monoclinic YLu<sub>3</sub>Sc<sub>4</sub>In<sub>2</sub>N<sub>10</sub> (C2, monoclinic) | r²SCAN | atomic volume 12.6 A^3/atom
tetragonal CaNi<sub>2</sub>SiAs (I4mm, tetragonal), neutral As antisite on the Ni site (AsNi), calculated in a cell of 25 atoms | r²SCAN | DOS near E<sub>F</sub> (about ±0.4 eV) 0.485 states/eV per atom
monoclinic PbMn<sub>2</sub>I<sub>6</sub> (C2/m, monoclinic) | rVV10 | modulus of rigidity (Hill average) 8.27 GPa | Young's modulus (Voigt–Reuss–Hill average) 21.68 GPa | maximum site-projected spin moment 4.531 Bohr magnetons | Voigt-Reuss-Hill Poisson ratio ν<sub>VRH</sub> 0.310
B2 PdCu, Ag incorporated on the Pd sublattice (AgPd), site fraction 1/16 | vdW-DF2 | substitutional energy 0.13 eV
BaIr2As2 (I4/mmm), (100) surface, 6.1 Å film | HSE06 (remark: doubtful: it includes the strain energy of another functional's geometry) | surface energy 1.06 J m-2
monoclinic Zn<sub>2</sub>Sn<sub>2</sub>PBiSb<sub>2</sub> (C2, monoclinic) | WC (remark: doubtful: it includes the strain energy of another functional's geometry) | E<sub>form</sub> -0.02 eV/atom
TiRhAl5 (P4/mmm), neutral Al vacancy (12-fold site), 28-atom cell, from the pure elements | GGA-PBEsol | defect formation enthalpy ΔH<sub>f</sub> 1.65 eV
tetragonal Ir<sub>2</sub>PtAl<sub>2</sub>Co (I4/mmm, tetragonal) | GGA-PBEsol | calculated energy gap 0.00 eV
monoclinic HfPtSe<sub>3</sub>Te (Cm, monoclinic), two-dimensional structure, number of layers: 2 | r²SCAN+D3(BJ) | DOS near E<sub>F</sub> (about ±0.2 eV) 0.121 states/eV per atom
ScInO (R-3m), (10-11) surface, 5.9 Å film | GGA-PBEsol | surface energy 0.82 J m-2
anticotunnite dilithium oxide, (001) facet, thickness t = 11.7 Å | WC | electron affinity 1.08 eV
AuAsTe (Pca21), neutral Te vacancy, 24-atom cell, from the pure elements | HSE06+D3(BJ) (remark: doubtful: it includes the strain energy of another functional's geometry) | defect formation enthalpy ΔH<sub>f</sub> 3.01 eV